First-principles data

When aqueous Sn-O scission with H3PO4 as the etching species (Sn(OH)3-OSn(OH)3 cluster for SnO2) (3 additional explicit waters, etchant concentration 1 mol/L, via initial coordination of the entering group to the metal) is calculated with ωB97M-V/SMD//B3LYP-D4 (remark: this method missed its lab check; includes the metal's uptake of water; the metal may hold too few waters; forms with a further bridge, which can be much lower, were left out), the Gibbs energy of the reactant complex relative to the separated reactants (25 °C) is -79.6 kJ/mol, the Gibbs energy of the intermediate relative to the separated reactants (with the bond whole and a new group other than water on the metal, 25 °C) is -120.8 kJ/mol, the Gibbs energy of the second transition state relative to the separated reactants (Sn-O breaks, 25 °C) is -71.4 kJ/mol and the Gibbs energy of the product complex relative to the separated reactants (25 °C) is -94.2 kJ/mol.
We ran r²SCAN-D4/SMD//B3LYP-D4 on the aqueous-phase hydrolysis of the Si-Ge linkage by water in the Si(GeH3)(SiH3)(OH)-GeH3 cluster representing SiGe (neat H₂O, direct path not via an adduct, 3 added explicit H₂O) (remark: this method missed its lab check) and found that its Gibbs energy of the reactant complex relative to the separated reactants (25 °C) is 10.0 kJ/mol, its Gibbs energy of the first transition state relative to the separated reactants (Si-O forms, Si-Ge breaks and 2 H transfers, 25 °C) is 77.3 kJ/mol, its Gibbs energy of the intermediate relative to the separated reactants (with the bond broken and a new group on the center, 25 °C) is 62.3 kJ/mol, its Gibbs energy of the second transition state relative to the separated reactants (2 H transfers, 25 °C) is 56.2 kJ/mol and its Gibbs energy of the product complex relative to the separated reactants (25 °C) is -55.7 kJ/mol.
We ran DLPNO-CCSD(T)/CBS//B3LYP-D4 plus ωB97M-V/SMD solvation on the reaction of H3O⁺(aq) with the low-k SiOCH model cluster Si(OH)3-CH3 that hydrolyzes the Si–C bond (4 additional explicit water molecules, 1 M etchant, dissociative pathway) (remark: this method missed its lab check; probably too high, as the hydronium must stay beside the bond) and found that its Gibbs energy of the reactant complex relative to the separated reactants (25 °C) is 26.1 kJ/mol, its Gibbs energy of the first intermediate relative to the separated reactants (with the bond broken and nothing in its place, 25 °C) is 130.9 kJ/mol, its Gibbs energy of the second intermediate relative to the separated reactants (with the bond broken and nothing in its place, 25 °C) is 135.5 kJ/mol and its Gibbs energy of the product complex relative to the separated reactants (25 °C) is -62.9 kJ/mol.
We ran DLPNO-CCSD(T)/CBS//B3LYP-D4 plus ωB97M-V/SMD solvation on the breaking of the silicon-silicon bond in SiH(SiH3)2-SiH3 (a molecular model of silicon) by the OH⁻ ion in water (microsolvated with 1 extra H2O, 1 mol·L⁻¹ etchant, associative (via adduct)) (remark: this method missed its lab check; with so few waters the separated reactants lie too high, so the etchant seems too reactive) and found that its Gibbs energy of the reactant complex relative to the separated reactants (25 °C) is 29.0 kJ/mol, its Gibbs energy of the first transition state relative to the separated reactants (Si-O forms, 25 °C) is 39.9 kJ/mol, its Gibbs energy of the first intermediate relative to the separated reactants (adduct, 25 °C) is 15.1 kJ/mol, its Gibbs energy of the second transition state relative to the separated reactants (Si-Si breaks, 25 °C) is 31.4 kJ/mol, its Gibbs energy of the second intermediate relative to the separated reactants (with the bond broken and a new group on the center, 25 °C) is 22.8 kJ/mol and its Gibbs energy of the third transition state relative to the separated reactants (H transfer, 25 °C) is 26.1 kJ/mol.
When the aqueous cleavage of the Si-O bond of Si(OH)2-O in the ring Si(OH)2O(SiH2O)4 (a cluster model of SiO2) by H3PO4 with H3O⁺ (3 further explicit waters, etchant at 1 mol/L, its parts already together, associative path) is calculated with r²SCAN-D4/SMD//B3LYP-D4 (remark: this method missed its lab check), the Gibbs energy of the reactant complex relative to the separated reactants (25 °C) is 19.2 kJ/mol, the Gibbs energy of the first transition state relative to the separated reactants (Si-O forms, 25 °C) is 64.2 kJ/mol, the Gibbs energy of the first intermediate relative to the separated reactants (adduct, 25 °C) is 48.7 kJ/mol, the Gibbs energy of the second transition state relative to the separated reactants (H transfer, 25 °C) is 56.5 kJ/mol, the Gibbs energy of the second intermediate relative to the separated reactants (adduct, 25 °C) is 60.4 kJ/mol and the Gibbs energy of the product complex relative to the separated reactants (25 °C) is 31.0 kJ/mol.
We ran r²SCAN-D4/SMD//B3LYP-D4 on B–O bond scission by H3PO4(aq) in the B(OH)2-OSi(OH)3 cluster model of borosilicate glass (no additional explicit H2O molecules, 1 mol/L etchant, associative route) (remark: this method missed its lab check) and found that its Gibbs energy of the reactant complex relative to the separated reactants (25 °C) is -1.4 kJ/mol, its Gibbs energy of the first transition state relative to the separated reactants (B-O forms and H transfer, 25 °C) is 45.1 kJ/mol, its Gibbs energy of the intermediate relative to the separated reactants (adduct, 25 °C) is 45.6 kJ/mol, its Gibbs energy of the second transition state relative to the separated reactants (B-O breaks, 25 °C) is 48.6 kJ/mol and its Gibbs energy of the product complex relative to the separated reactants (25 °C) is 14.9 kJ/mol.
When the aqueous cleavage of the Al-N bond of AlCl2(H2O)-NHAl(OH)2(H2O) (a cluster model of AlN) by HF (3 further explicit waters, etchant at 1 mol/L, a path on which the metal first binds the new group) is calculated with ωB97M-V/C-PCM//B3LYP-D4 (remark: this method missed its lab check; includes the metal's uptake of water; the metal may hold too few waters; forms with a further bridge, which can be much lower, were left out), the Gibbs energy of the reactant complex relative to the separated reactants (25 °C) is -30.7 kJ/mol, the Gibbs energy of the first transition state relative to the separated reactants (Al-F forms and H transfer, 25 °C) is 14.2 kJ/mol, the Gibbs energy of the intermediate relative to the separated reactants (with the bond whole and a new group other than water on the metal, 25 °C) is -58.1 kJ/mol, the Gibbs energy of the second transition state relative to the separated reactants (Al-N breaks, 25 °C) is -0.4 kJ/mol and the Gibbs energy of the product complex relative to the separated reactants (25 °C) is -118.5 kJ/mol.
When the aqueous cleavage of the Si-N bond of SiF3-NHSi(CH3)3 (a cluster model of SiCN) by water (3 further explicit waters, in pure water, associative path) is calculated with r²SCAN-D4/SMD//B3LYP-D4 (remark: this method missed its lab check), the Gibbs energy of the reactant complex relative to the separated reactants (25 °C) is 19.7 kJ/mol, the Gibbs energy of the first transition state relative to the separated reactants (Si-O forms, 25 °C) is 25.2 kJ/mol, the Gibbs energy of the first intermediate relative to the separated reactants (adduct, 25 °C) is 12.1 kJ/mol, the Gibbs energy of the second intermediate relative to the separated reactants (adduct, 25 °C) is 14.6 kJ/mol, the Gibbs energy of the third intermediate relative to the separated reactants (adduct, 25 °C) is -26.2 kJ/mol and the Gibbs energy of the product complex relative to the separated reactants (25 °C) is -65.4 kJ/mol.
We ran r²SCAN-D4/SMD//B3LYP-D4 on Si(SiH3)3-H + HF (Si-H cleavage in water, Si cluster model) (4 extra explicit H2O, [etchant] = 1 M, associative pathway) (remark: this method missed its lab check) and found that its Gibbs energy of the reactant complex relative to the separated reactants (25 °C) is 29.2 kJ/mol, its Gibbs energy of the intermediate relative to the separated reactants (adduct, 25 °C) is 82.0 kJ/mol, its Gibbs energy of the second transition state relative to the separated reactants (Si-H breaks and H transfer, 25 °C) is 79.6 kJ/mol and its Gibbs energy of the product complex relative to the separated reactants (25 °C) is -13.7 kJ/mol.
When the acid hydrolysis of the Si-O bond in Si(OH)3-OH by aqueous H3O⁺ (no additional explicit H2O molecules, 1 mol/L etchant, associative route) is calculated with PBE0-D3(BJ)/SMD//B3LYP-D4 (remark: this method missed its lab check; with so few waters the separated reactants lie too high, so the etchant seems too reactive), the Gibbs energy of the reactant complex relative to the separated reactants (25 °C) is -7.8 kJ/mol, the Gibbs energy of the first transition state relative to the separated reactants (Si-O forms, 25 °C) is 44.6 kJ/mol, the Gibbs energy of the intermediate relative to the separated reactants (adduct, 25 °C) is 26.1 kJ/mol, the Gibbs energy of the second transition state relative to the separated reactants (Si-O breaks, 25 °C) is 44.0 kJ/mol and the Gibbs energy of the product complex relative to the separated reactants (25 °C) is -7.1 kJ/mol.
We ran ωB97M-V/C-PCM//B3LYP-D4 on scission of the In-O bond of In(OH)2(H2O)-OZn(OH)(H2O)2 by HCl in aqueous medium, with In(OH)2(H2O)-OZn(OH)(H2O)2 a cluster model of an oxide of In, Ga, Zn or Sn such as IGZO or ITO (3 extra explicit H2O, [preassociated etchant] = 1 M, via initial coordination of the entering group to the metal) (remark: this method missed its lab check; includes the metal's uptake of water; the metal may hold too few waters; forms with a further bridge, which can be much lower, were left out) and found that its Gibbs energy of the reactant complex relative to the separated reactants (25 °C) is -95.9 kJ/mol, its Gibbs energy of the first transition state relative to the separated reactants (In-Cl forms, 25 °C) is -78.8 kJ/mol, its Gibbs energy of the intermediate relative to the separated reactants (with the bond whole and a new group other than water on the metal, 25 °C) is -106.0 kJ/mol, its Gibbs energy of the second transition state relative to the separated reactants (In-O breaks, 25 °C) is -73.3 kJ/mol and its Gibbs energy of the product complex relative to the separated reactants (25 °C) is -90.1 kJ/mol.
We ran r²SCAN-D4/SMD//B3LYP-D4 on the aqueous oxidation of the Si-Ge bond of SiH3-GeH3 (a cluster model of SiGe) by H2O2 with NH3 (3 further explicit waters, etchant at 1 mol/L, its parts already together, multistep oxidation) (remark: this method missed its lab check) and found that its Gibbs energy of the reactant complex relative to the separated reactants (25 °C) is 27.8 kJ/mol, its Gibbs energy of the first transition state relative to the separated reactants (Si-O forms, 25 °C) is 52.3 kJ/mol, its Gibbs energy of the intermediate relative to the separated reactants (adduct, 25 °C) is 45.8 kJ/mol, its Gibbs energy of the second transition state relative to the separated reactants (Ge-O forms, Si-Ge breaks, O-O breaks and H transfer, 25 °C) is 48.1 kJ/mol and its Gibbs energy of the product complex relative to the separated reactants (25 °C) is -395.4 kJ/mol.